First-principles data

TiRh7 in Fm-3m was studied in SevenNet-l3i5 (machine-learned potential), where its frequency of the lowest Γ-point optical mode (negative values denote imaginary frequencies) equals 46.33 cm-1.